{"formula": "BeGeSb2", "sg": "I-42d", "case": "(101) surface, ending in half a plane of Sb over Be, from the bulk band edges", "xc": "r²SCAN+rVV10", "ionization potential [eV]": 4.3}
{"formula": "ordered GeTe0.8S0.2 (100)", "sg": "No. 44", "case": "Ge5Te4S-terminated, with Ge5Te4S beneath, from the bulk band edges", "xc": "r²SCAN+rVV10", "electron affinity [eV]": 4.2}
{"formula": "Zn2SnSiN4", "sg": "Pmn21", "case": "Sb on Sn's site, in equilibrium with the phases into which the crystal would decompose", "xc": "r²SCAN with HSE06 band edges", "remark": "further charges may be stable", "formation energy with Fermi level at valence band top (charge +1) [eV]": -0.36, "formation energy with Fermi level at valence band top (charge -1) [eV]": 4.64}
{"formula": "MgCdTe2", "sg": "P3m1", "case": "In on Cd's site", "xc": "r²SCAN+rVV10 with HSE06 band edges", "unpaired electrons (charge +1)": 0.00, "unpaired electrons (charge 0)": 1, "unpaired electrons (charge -1)": 0.00}